Within GAM, Ba₂KSbO₅ in Immm (remark: doubtful: it includes the strain energy of another functional's geometry) is found to have a formation energy of -1.88 eV/atom. AlMn₂ in Fmmm was studied in PBEsol, where its length of lattice vector a equals 3.899 Å, its unit cell dimension b equals 3.900 Å, its lattice parameter c equals 8.847 Å, its mass per unit volume equals 6.758 g cm⁻³, its mean NN distance equals 2.393 Å and its mean Mn–neighbor distance (8 nearest neighbors) equals 2.420 Å.